{"compound": "organosilicate glass (SiCOH) with CH2 as a quarter of its bridges (modelled as Si32C16O48H32)", "system": "reaction Si-C + H2O → Si-OH + H-C of one molecule with one Si-C bond, at one 1.86 Å bond picked as typical, with the attacked Si bonded to 2 O and 2 C, and the leaving C to 2 H and 2 Si at angles of 108°, 110° and 118° to the bond", "method": "r²SCAN on r²SCAN+rVV10 geometries", "remark": "not checked against measurements; the glass is a bond-switching model", "energy of the molecule beside the bond before it reacts (relative to the free gas and the empty glass) [eV]": -0.39}
{"compound": "Si40C44H60 model of a-SiC:H at 42 at% H", "system": "reaction Si-CH3 + NH3 → Si-NH2 + CH4 of one molecule with one Si-CH3 bond, at one 1.86 Å bond picked for a low product, with the attacked Si bonded to 4 C, and the leaving C to 3 H and 1 Si at angles of 107°, 113° and 114° to the bond", "method": "PBE0-D3(BJ) on r²SCAN+rVV10 geometries", "remark": "not checked against measurements; the glass is a bond-switching model", "energy of the molecule beside the bond before it reacts (relative to the free gas and the empty glass) [eV]": 0.32}
{"compound": "SiO2 in non-crystalline form", "system": "reaction Si-O + NH3 → Si-NH2 + H-O of one molecule with one Si-O bond, at one Si–O–Si bridge of 157° chosen for a low-energy transition state and product, scissile bond 1.65 Å, 4 O around the attacked Si, 2 Si around the leaving O", "method": "r²SCAN+rVV10", "remark": "not checked against measurements; a learned potential made the glass", "energy of the molecule beside the bond before it reacts (relative to the free gas and the empty glass) [eV]": -0.33}
{"compound": "P-doped silica glass (PSG, atomic P/Si = 1/8, Si32P4O74 supercell)", "system": "reaction Si-O + HBr → Si-Br + H-O of one molecule with one Si-O bond, attack on the Si of an SiO4 unit at one 1.63 Å bond chosen for a low saddle point, leaving O shared by 2 Si with a bridging angle of 126°", "method": "PBE0-D3(BJ) on r²SCAN+rVV10 geometries", "remark": "not checked against measurements; the glass is a bond-switching model", "energy of the molecule beside the bond before it reacts (relative to the free gas and the empty glass) [eV]": -0.38}